Task: estimate the r2SCAN result for the (11-20) Be4CdS3Se2 surface in R3m (5.4 Å film).
Answer: electron affinity χ 3.49 eV

Task: estimate the r2SCAN result for the (11-20) surface of 4H-ZnS in P63mc (7.6 Å film).
Answer: electron affinity χ 3.20 eV
In experiments on ZnS (phase not stated), the electron affinity is 3.9 eV (300 K).

Task: estimate the PBEsol result for the (010) C3CaCd2N6 surface in C2/m (10.7 Å film).
Answer: electron affinity χ 2.78 eV

Q: What does rev-vdW-DF2 give for a sheet of molysite (FeCl3) in R-3 (2 layers) (remark: not the ground state)?
A: The electron affinity χ is 7.05 eV.

Q: What does HSE06@PBE give for a sheet of BiSbGa2Te6 in Pm (2 layers) (remark: doubtful)?
A: The electron affinity χ is 4.35 eV.

Q: What does PBEsol give for the (001) trirutile zinc antimonate surface (14.0 Å film)?
A: The electron affinity χ is 6.45 eV.

Q: What does LAK give for the (010) surface of Pb3Cd2Se5 in C2/m (12.0 Å film)?
A: The electron affinity χ is 3.33 eV.

Q: What does revTPSS give for a 2D sheet of tin diselenide?
A: The electron affinity χ is 5.31 eV.

Task: estimate the PBE result for the (100) CSi3 surface in Fmm2 (8.5 Å film).
Answer: electron affinity χ 4.47 eV

Task: estimate the HSE06@PBE result for the (001) facet of lithium hexafluoroplatinate(IV) in P4_2/mnm (4.6 Å film).
Answer: electron affinity χ 3.65 eV

Q: What does PBE give for the (110) As2GaLiNa2 surface in Cmce (4.6 Å film)?
A: The electron affinity χ is 3.02 eV.

Q: What does PBE give for the (11-20) ordered Sc0.5Al0.5N surface in P3m1 (8.4 Å film)?
A: The electron affinity χ is 2.16 eV.